{"formula": "TaSn", "sg": "F-43m", "xc": "WC", "electronic density of states near the Fermi level (within about 0.2 eV) [states/eV per atom]": 1.139, "average Fermi velocity [10⁵ m/s]": 2.900}
{"formula": "rhombohedral Hf₄AuCu₂Ga", "sg": "R-3m", "xc": "r2SCAN+SOC", "electronic density of states near the Fermi level (within about 0.2 eV) [states/eV per atom]": 0.807}
{"formula": "rhombohedral Bi", "sg": "R-3m", "case": "+2% biaxial strain in the (10-10) plane", "xc": "rev-vdW-DF2", "electronic density of states near the Fermi level (within about 0.2 eV) [states/eV per atom]": 0.131}
{"formula": "orthorhombic BaCuSO", "sg": "Pmmm", "xc": "vdW-DF3-opt2", "electronic density of states near the Fermi level (within about 0.2 eV) [states/eV per atom]": 0.430, "average Fermi velocity [10⁵ m/s]": 4.197}
{"formula": "PtTaSe4", "sg": "C2/m", "xc": "LDA", "electronic density of states near the Fermi level (within about 0.2 eV) [states/eV per atom]": 0.530}
{"formula": "tetragonal LaPtAsO", "sg": "P4/nmm", "xc": "r2SCAN", "electronic density of states near the Fermi level (within about 0.2 eV) [states/eV per atom]": 0.359}
{"formula": "orthorhombic ScTa₂In₃", "sg": "Cmmm", "xc": "PBEsol", "electronic density of states near the Fermi level (within about 0.2 eV) [states/eV per atom]": 0.579}
{"formula": "tetragonal Fe₃Pd₅", "sg": "P4/mmm", "case": "-2.4% uniaxial strain along [100]", "xc": "PBEsol", "electronic density of states near the Fermi level (within about 0.2 eV) [states/eV per atom]": 0.690, "degree of spin polarisation around EF [%]": -50.10, "maximum site-projected spin moment [μB]": 2.978, "energy relative to the unstrained structure [meV per atom]": 6.168, "uniaxial stress (tension positive) [GPa]": -6.518}
{"formula": "hexagonal ScCo₃B₂", "sg": "P6/mmm", "case": "+1.5% shear strain between [11-20] and [0001]", "xc": "PBEsol", "electronic density of states near the Fermi level (within about 0.2 eV) [states/eV per atom]": 0.521, "energy relative to the unstrained structure [meV per atom]": 1.127, "τ_shear [GPa]": 2.409}
{"formula": "trigonal CaMgZn₂Al₂", "sg": "P-3m1", "xc": "HSEsol", "electronic density of states near the Fermi level (within about 0.2 eV) [states/eV per atom]": 0.286}
{"formula": "rhombohedral SrZrNi₂Sb₂", "sg": "R3m", "xc": "LDA", "electronic density of states near the Fermi level (within about 0.2 eV) [states/eV per atom]": 0.152}
{"formula": "In2Se", "sg": "P63/mmc", "xc": "WC", "electronic density of states near the Fermi level (within about 0.2 eV) [states/eV per atom]": 0.320}
{"formula": "tetragonal Hg₄MnSe₄Te", "sg": "I-4", "xc": "LDA", "electronic density of states near the Fermi level (within about 0.2 eV) [states/eV per atom]": 0.070, "degree of spin polarisation around EF [%]": 55.23, "maximum site-projected spin moment [μB]": 3.992, "magnetocrystalline anisotropy energy (positive for an easy axis) [meV per atom]": -0.005, "Ku [MJ/m³]": -0.028, "element-resolved orbital moment for the most magnetic element [μB]": 0.022}
{"formula": "orthorhombic Ti₃VN₄", "sg": "Cmmm", "case": "-0.75% biaxial strain in the (001) plane", "xc": "rSCAN", "electronic density of states near the Fermi level (within about 0.2 eV) [states/eV per atom]": 0.468}
{"formula": "CrFe5Pd", "sg": "R3m", "xc": "PBEsol", "electronic density of states near the Fermi level (within about 0.2 eV) [states/eV per atom]": 1.375, "degree of spin polarisation around EF [%]": 2.77, "maximum site-projected spin moment [μB]": 2.437}
{"formula": "monoclinic Ru₇Al₃", "sg": "C2/m", "xc": "r2SCAN", "electronic density of states near the Fermi level (within about 0.2 eV) [states/eV per atom]": 0.711}